Computed values

1. gaseous Mg(CF3)2, name: bis(trifluoromethyl)magnesium: ωB97M-V//ωB97X-D3(BJ) (remark: not checked against measurements; probably too low, as the hole spreads too widely) vertical ionization energy 10.66 eV
2. (101) surface of α-cristobalite SiO2 with 4.9 Q³ silanols/nm², band of the symmetric C-H stretch of CH3 bonded to Si (3 modes per cell) at the reacting site before the step O-SiMe3* + Al2Me6 → O-Al2Me5* + SiMe4 (earlier: SiMe3(NMe2) binds at O-H and loses NMe2 as HNMe2), 1.6 nm² surface cell: rev-vdW-DF2 mean length of the stretching bonds 1.103 Å
3. amorphous GaZnO_x (Ga/Zn = 1/1), Ga atom (neighbours O at 1.83, 1.87, 1.88 and 2.03 Å; nearest metal Zn at 2.89 Å; 2.4 Å from the defect) at interstitial H (charge +1; as a hydroxyl; nearest metals Ga at 2.4 Å, Ga at 2.4 Å, Zn at 2.5 Å, Zn at 2.6 Å and Zn at 2.9 Å): LAK on r²SCAN geometries (remark: such values missed their lab check; a learned potential made the glass) quadrupole coupling C_Q of ⁷¹Ga 28.4 MHz, field-gradient asymmetry η 0.87
4. bare (11-20) face of 4H-SiC, surface Si atom (bonded to 3 C, and to S of the adsorbate; 0.1 Å above the adsorbate-free surface's top heavy atom) beside reacted H2S (split into SH (on Si) and H (on C)), surface concentration Γ = 0.93 nm⁻²: r²SCAN ΔSCF on r²SCAN+rVV10 geometries (remark: its lab check passed, but had no case like this; other products may be lower) core-level Si 2p3/2 binding energy (from the vacuum level of the adsorbate-free surface, calibrated to one measured line) 105.51 eV, core-level Si 2p3/2 binding-energy shift (relative to the substrate's own line) -0.02 eV, initial-state part of the Si 2p3/2 shift (relative to the substrate's own line) -0.22 eV, final-state (screening) part of the Si 2p3/2 shift (relative to the substrate's own line) 0.20 eV
5. cubic Sc2O3 (Ia-3), vacancy of Sc next to interstitial H, charge 0, C1 symmetry, local vibrational mode: the highest of 4, mainly a stretch of O-H: r2SCAN meta-GGA (remark: rough, as the stretch pulls hard on its neighbours) isotope shift of the harmonic wavenumber (D in place of the defect's H) -938.2 cm-1, harmonic H/D wavenumber ratio (D in place of the defect's H) 1.373, isotope shift of the harmonic wavenumber (¹⁸O in place of ¹⁶O at an O 0.98 Å from the defect's H) -11.4 cm-1
6. corundum (aluminum oxide), complex of a lanthanum-on-aluminum substitution and a calcium-on-aluminum substitution, charge 0, spin 1/2, about C1 symmetry, nucleus: O with 2 Al at 1.87 to 1.92 Å, 1 O at 2.14 Å, 1 La at 2.18 Å and 1 Ca at 2.24 Å, 2.14 Å from the atom with the most spin: HSE06 hybrid DFT isotropic ¹⁷O hyperfine coupling a -72.8 MHz, axial ¹⁷O hyperfine coupling b (A∥ = a + 2b) -69.6 MHz, quadrupole coupling eQVzz/h of ¹⁷O -6.91 MHz, field-gradient asymmetry η 0.77, net spin on the atom (in its Voronoi cell) 0.412 electrons, net s spin on the atom (in its PAW sphere) 0.012 electrons
7. gaseous HCl, name: hydrogen chloride: binary-encounter-Bethe (BEB) theory on G0W0 levels//ωB97X-D3(BJ) (remark: not checked against measurements) total electron-impact ionization cross section at 200 eV 2.85 Å², total electron-impact ionization cross section at 500 eV 1.62 Å², total electron-impact ionization cross section at 1000 eV 0.970 Å²
8. (0001)-oriented hexagonal La2O3 with a hydroxylated surface carrying 10.0 OH sites per nm², Cl atom (in Cl3Ti; bonded to Ti) of the adsorbed product of the step O-H* + TiCl4 → O-TiCl3* + HCl, surface concentration Γ = 0.83 nm⁻²: r²SCAN+rVV10 (remark: one of several forms of this termination; the surface is metastable, as it has a lower form; the product may have lower forms) bond length Cl-Ti 2.37 Å, height above the adsorbate-free surface's top heavy atom 2.6 Å